Computed values

[DFT (r2SCAN)] amorphous Co76B24 (remark: a learned potential made the glass; this method failed its lab check): vibrational thermal conductivity κ_vib (300 K) = 0.93 W/mK
[DFT (r2SCAN)] Ni53Fe17Co16B14 metallic glass (remark: a learned potential made the glass; some cells are partly ordered; this method failed its lab check): vibrational thermal conductivity κ_vib (300 K) = 0.96 W/mK
[DFT (r2SCAN)] amorphous Fe84B16 (remark: a learned potential made the glass; this method failed its lab check): vibrational thermal conductivity κ_vib (300 K) = 0.93 W/mK
[DFT (r2SCAN)] Fe72P12B11W5 metallic glass (remark: a learned potential made the glass; this method failed its lab check): vibrational thermal conductivity κ_vib (300 K) = 0.79 W/mK
[DFT (r2SCAN)] amorphous Fe48Co22Si19P11 (remark: a learned potential made the glass; this method failed its lab check): vibrational thermal conductivity κ_vib (300 K) = 0.84 W/mK
[DFT (r2SCAN)] Co60P20Zr15Si5 metallic glass (remark: a learned potential made the glass; this method failed its lab check): vibrational thermal conductivity κ_vib (300 K) = 0.70 W/mK
[DFT (r2SCAN)] Co70B18Fe12 metallic glass (remark: a learned potential made the glass; this method failed its lab check): vibrational thermal conductivity κ_vib (300 K) = 0.97 W/mK
[DFT (r2SCAN)] Fe58B21Co16Zr5 metallic glass (remark: a learned potential made the glass; this method failed its lab check): vibrational thermal conductivity κ_vib (300 K) = 0.84 W/mK
[DFT (r2SCAN)] Fe69B18Nb7Ge6 metallic glass (remark: a learned potential made the glass; this method failed its lab check): vibrational thermal conductivity κ_vib (300 K) = 0.84 W/mK
[DFT (r2SCAN)] Fe57B20Hf13Zr10 metallic glass (remark: a learned potential made the glass; this method failed its lab check): vibrational thermal conductivity κ_vib (300 K) = 0.58 W/mK
[DFT (r2SCAN)] Fe79P21 metallic glass (remark: a learned potential made the glass; this method failed its lab check): vibrational thermal conductivity κ_vib (300 K) = 0.87 W/mK
[DFT (r2SCAN)] amorphous Fe56Ni27B17 (remark: a learned potential made the glass; this method failed its lab check): vibrational thermal conductivity κ_vib (300 K) = 0.95 W/mK